Computed values

| Crystal | Case | Functional | Remark | Result |
|---|---|---|---|---|
| reconstructed fluorinated (010) surface of β-Ga2O3, with F in terminal and bridging sites, following adsorption of 4.4 HF per nm² | lateral cell area of 1.37 nm² | r²SCAN+rVV10 | a rebuilt layer, which a real surface needn't reach; from a provisional projection | mean ICOHP of the intact back bonds to F, O before the modification (surface Ga bonded to 1 F of the added atoms) -4.49 eV; mean ICOHP of the intact back bonds to F, O after the modification (surface Ga bonded to 1 F of the added atoms) -4.59 eV |
| gas-phase reaction BMe2(OMe) → BMe(OMe) + Me | - | a collision-limit estimate on CCSD(T)//PBE0-D3(BJ) | not checked against measurements | log10 of an upper bound on the high-pressure rate constant in s⁻¹ (200 °C) -28.3; log10 of an upper bound on the high-pressure rate constant in s⁻¹ (300 °C) -20.1; log10 of an upper bound on the high-pressure rate constant in s⁻¹ (400 °C) -14.4 |
| an isolated pair of neutral La and Tl atoms | lowest electronic state found, the interaction energy over the bare nuclei's repulsion | scalar-relativistic r²SCAN | not checked against measurements; r2SCAN's free La atom has a configuration that isn't the lowest in CCSD(T); lacks spin-orbit coupling, which matters here | screening function (1.2 Å apart) 0.00281; screening function (1.3 Å apart) 0.00204; screening function (1.4 Å apart) 0.00151; screening function (1.5 Å apart) 0.00111; screening function (1.6 Å apart) 0.000825; screening function (1.8 Å apart) 0.000440 |
| 4H-silicon carbide | missing Si atom (V_Si), 4H polytype, charge -2, spin 1, on the quasi-cubic site of Si, about Cs symmetry, nucleus: Si with 4 C at 1.82 to 1.90 Å, 3.69 Å from the atom with the most spin, mean of 2 alike | DD-PBE0 on HSE06 geometries | not fully relaxed; the isotropic part lacks core polarization | isotropic ²⁹Si hyperfine coupling a 11.8 MHz; axial ²⁹Si hyperfine coupling b (A∥ = a + 2b) 0.16 MHz |